At the scalar-relativistic PBE0 level, a free pair of neutral oxygen and iron atoms (state: lowest found, energy reference: free atoms) (remark: not checked against measurements) shows a V(r = 0.4 Å) of 847.5 eV, a V(r = 0.45 Å) of 599.0 eV, a V(r = 0.5 Å) of 419.2 eV, a V(r = 0.6 Å) of 211.5 eV, a V(r = 0.7 Å) of 112.1 eV and a V(r = 0.8 Å) of 62.09 eV.
At the r2SCAN+rVV10 level, Gd-doped wurtzite GaN with Gd on 33.3% of cation sites ((0001)-oriented film at +1% biaxial strain, single Ga32Gd16N48 special quasirandom structure) (remark: not checked against measurements) shows a longitudinal acoustic velocity along c (open circuit) of 5.88 km s⁻¹.
According to PBEsol on r2SCAN+rVV10 geometries, perovskite BaTiO3 with 1 N for O and 1 F for O in 8 formula units (lowest arrangement found, stress-free, space group Cm, pseudocubic axes a ≤ b ≤ c) (remark: this method missed its lab check) has an optical relative permittivity parallel to a of 6.13, a b-axis optical permittivity of 6.13 and a clamped-ion dielectric constant in the c direction of 5.72.
At the optB88-vdW//r2SCAN+rVV10 level, the reaction O-H* + HfCpCl3 → O-HfCl3* + CpH (HfCpCl3 = trichloro(cyclopentadienyl)hafnium) at a full inhibitor layer of (dimethylamino)trimethylsilane (bound by SiMe3(NMe2) + H* → SiC3H9* + C2H7N; 2.8 per nm²) on amorphous SiO2 film surface with an areal OH density of 4.1/nm² (simulation cell cross-section 1.45 nm²) (remark: not checked against measurements; a higher saddle may lie on the way; one patch of a glass that a learned potential made; the slab has a lower form) shows a transition-state energy relative to the separated reactants of 2.09 eV, an energy barrier with respect to the adsorbed state of 2.85 eV and a ΔE‡ shift of the TS level by the inhibitor (inhibited − uninhibited, best site on each) of 2.17 eV.
At the DFT (PBEsol) level, monoclinic (P21/c) ZrO2 (clamped to the polar phase's (001) plane at +1% biaxial strain, in its own lowest orientation) (remark: not checked against measurements) shows a mean static relative permittivity at constant strain of 21.5, a static κ normal to the film at fixed strain, long axis out-of-plane, 2-fold axis in-plane of 17.4, a tr(ε_∞)/3 of 5.34, a lowest principal static κ at fixed strain of 17.2, a second-largest principal static permittivity at constant strain of 23.1 and a largest principal low-frequency dielectric constant, clamped (fixed strain) of 24.1.
At the r2SCAN-D4//ωB97X-D3(BJ) level, the gas-phase ion-pair formation e⁻ + InH(OH) → In(OH)⁺ + H⁻ + e⁻ (remark: not checked against measurements) shows a thermochemical threshold at 0 K of 9.29 eV.
At the RPBE ΔSCF on r2SCAN+rVV10 geometries level, a C atom (in C4F5; bonded to F and 2 C) of reacted hexafluorobutadiene (split into C4F5 (on Co and Si) and F (on Si)) on pristine CoSi2(111) terminated by a complete Si–Co–Si triple layer (surface coverage 0.91 nm⁻²) (remark: its lab check passed, but had no case like this; other products may be lower) shows a BE(C 1s) relative to the Fermi edge with single-line experimental calibration of 285.09 eV.
According to transition-state theory on r2SCAN-D4//PBE0-D3(BJ), the gas-phase reaction SiMe(NMe2)3 + H2O → SiMe(NMe2)2(OH) + HNMe2 (remark: not checked against measurements; the barrier from the reactants' complex may be much higher) has a log10(k′/s⁻¹), with k′ the pseudo-first-order rate constant at 100 Pa co-reactant and 200 °C of -7.7, a log10(k′/s⁻¹), with k′ the pseudo-first-order rate constant at 100 Pa co-reactant and 300 °C of -6.0 and a log10(k′/s⁻¹), with k′ the pseudo-first-order rate constant at 100 Pa co-reactant and 400 °C of -4.8.
At the HSE06 hybrid DFT level, the Sc_Zn defect in wurtzite ZnO (P63mc) (charge state +1) shows a minimum principal value of the onsite force-constant tensor Φ_ii of the scandium atom of 18.3 eV/Å², an intermediate principal on-site spring constant k_mid of scandium of 21.7 eV/Å² and a Sc self-force constant along the stiffest principal axis of 21.7 eV/Å².
According to r2SCAN meta-GGA, an O vacancy with added N near the interface of amorphous Al2O3 on amorphous InGa3Zn2O8 (0.8 Å into the amorphous InGa3Zn2O8 from interface 2) (remark: one site in one model; not checked against measurements) has an energy released on binding a free N atom, with the defect in charge state 0 both before and after of 5.37 eV.
At the r2SCAN+rVV10 level, polar orthorhombic (Pca21) ZrO2 with Tm on 18.8% of the cation sites and compensating vacancies on 4.69% of the O sites (σ = 0, Zr26Tm6O61 SQS (one configuration), monodomain, direction 1 = longest axis, direction 3 = +P defined from the fluorite structure) (remark: not checked against measurements; the polar phase is strongly distorted) shows a piezoelectric coefficient d31 of 2.6 pm/V, a piezoelectric coefficient d32 of -2.7 pm/V, a piezoelectric coefficient d15 of 3.5 pm/V and a piezoelectric coefficient d24 of 8.2 pm/V.
According to ωB97M(2)//PBE0-D3(BJ), the gas-phase reaction ScCp2(NEtMe) → ScCp2 + NEtMe (remark: not checked against measurements) has a bond dissociation enthalpy, ΔH_298 of 327.9 kJ/mol.
At the ωB97M-V//ωB97X-D3(BJ) level, gaseous Cu(CO) (name: carbonylcopper) shows a cation relaxation energy (E_relaxed − E_neutral geometry) of -0.29 eV.
At the one-shot HSE06 on r2SCAN+rVV10 orbitals and geometries level, a free-standing (110) slab of monoclinic (P21/c) HfO2 with 8 cation layers (double-sided HCl adsorption, 1 per side per 38 Å² cell) (remark: not checked against measurements; sensitive to the arrangement of H; the k-mesh can miss a band edge) shows a mean ionization potential (IP) of the top and bottom surfaces of 8.79 eV, an electron affinity averaged over both surfaces of 3.03 eV and a computed VBM–CBM gap (counting any surface states) of 5.76 eV.
At the DD-r2SCAN + one-dimensional multiphonon theory with HSE06 coupling level, Cu on In's site in bixbyite In2O3 (Ia-3) (on the In site with 6 O neighbours at a mean 2.19 Å, net spin 2 μB at charge 0 and 1 μB at charge -1, in a metastable form at charge 0) (remark: from an extrapolated curve; other routes probably dominate; such values missed their lab check badly, and real capture can be far faster) shows a direct NMP electron capture cross section, 300 K, charge state 0 of 7.9e-18 cm².
According to scalar-relativistic MP2, a free pair of neutral zinc and zirconium atoms (lowest state identified, atoms colliding head-on, vs. initial relative kinetic energy) (remark: not checked against measurements; less sure, as one determinant describes the pair poorly) has a distance of closest approach at 1 eV of 2.181 angstrom, a distance of closest approach at 3 eV of 1.948 angstrom and a distance of closest approach at 10 eV of 1.629 angstrom.